With ωB97M-V//r2SCAN+rVV10 with a CCSD(T) cluster correction, we obtain for the reaction O-H* + TiI4 → O-TiI3* + HI on methylated a-SiO2 representing SiOCH, with surface densities of 2.8 nm⁻² for Si-CH3 and 1.4 nm⁻² for OH (in-plane cell area 1.45 nm²) (remark: r2SCAN+rVV10 missed its lab check on barriers; one patch of a glass that a learned potential made; the slab may have a lower form) a transition-state energy relative to the separated reactants of -0.06 eV.